tetragonal HfNbN in No. 129 by PBEsol -> ρ(300 K) 24.5 μΩ·cm